Simulation summary

Crystal  Space group  Case  Functional  DOS within ~0.2 eV of EF [states/eV per atom]  Mean carrier speed at the Fermi energy [10⁵ m/s]
LiRu2W  Fm-3m  on the lattice of WRu2Zn  r2SCAN-L  0.767  3.895